DFT results

With one-shot HSE06 on r2SCAN+rVV10 orbitals and geometries, we obtain for a slab model of the orthorhombic Pca21 ZrO₂ (111) surface (free-standing, 5 cation layers) (top and bottom surfaces each with 4 NH replacing oxygen per 46 Å² cell, polar direction c) (remark: not checked against measurements; includes the effect of the field from its faces' net charge) an excess energy per surface area (mean of both faces, relative to the crystal and free NH3 and H2O at 0 K) of 2.687 J/m², an energy relative to the bulk monoclinic (P21/c) phase and free NH3 and H2O at 0 K of 829.7 meV per cation and an energy change from the bare film (per O replaced by NH, taking up NH3 and giving off H2O, negative if favorable) of 1.029 eV. With one-shot HSE06 on r2SCAN+rVV10 orbitals and geometries, we obtain for a slab model of the orthorhombic Pca21 Hf₀.₅Zr₀.₅O₂ (010) surface (free-standing, 2 cation layers) (P ∥ c, alternating Hf/Zr planes, unpassivated) (remark: not checked against measurements; the film left that phase as it relaxed, and what it became depends on the search) an excess energy per surface area (mean of both faces, relative to the crystal) of 1.584 J/m² and an energy relative to the bulk monoclinic (P21/c) phase of 1379.1 meV per cation. Calculations on a slab model of the orthorhombic Pca21 HfO₂ (001) surface (free-standing, 6 cation layers) (polar direction c, O exchanged for NH at a coverage of 1 per 26 Å² per face, face signs follow the as-cut polarization) with one-shot HSE06 on r2SCAN+rVV10 orbitals and geometries (remark: not checked against measurements; the film left that phase as it relaxed, and what it became depends on the search) yield an excess energy per surface area (mean of both faces, relative to the crystal and free NH3 and H2O at 0 K) of 2.025 J/m² and an energy relative to the bulk monoclinic (P21/c) phase and free NH3 and H2O at 0 K of 623.9 meV per cation. Calculations on free-standing TiO₂(100) (α-PbO₂-type parent phase, Pbcn, No. 60, thickness of 2 cation layers) (orientation given in the axes of a 4.5 × 5.5 × 4.9 Å cell, both faces clean) with LDA on r2SCAN+rVV10 geometries (remark: not checked against measurements; the film left that phase as it relaxed, and what it became depends on the search) yield an excess energy per surface area (mean of both faces, relative to the crystal) of 1.415 J/m² and a magnitude of the difference between its faces' vacuum levels of 0.00 eV.